Simulation summary

CdMgZnTe3 in Cm | PBEsol | volume per atom 31.7 Å³/atom
CaInAlCl2F4 in C2 | HSE06 | volume per atom 21.4 Å³/atom